Computed values

With optB88-vdW//rev-vdW-DF2, we obtain for (CH3)2NNH2(a) → CH3N(CH2)NH2(a) + H(a) on Ru(0001) precovered with 0.6 p-cymene/nm² (1.59 nm² cell, cymene: p-cymene) (remark: the same calculation in rev-vdW-DF2 missed its lab check on clean surfaces' barriers; the clean surface's cell may differ in width) a change in transition-state energy from the clean surface, with both energies relative to the gas of 0.29 eV.
Calculations on the reaction HCOOH* + Cl* → HCOO* + HCl* on Mo(321) precovered with 7.2 Cl per nm² (supercell area of 1.11 nm²) with rev-vdW-DF2 (remark: this method missed its lab check on clean surfaces' barriers; the barrier may be too high, as the path starts above the reactants' lowest state; the layer rearranges into a higher form than its reference, and a lower one may exist; it binds differently on the clean surface) yield a change in transition-state energy from the clean surface, with both energies relative to the gas of 1.74 eV.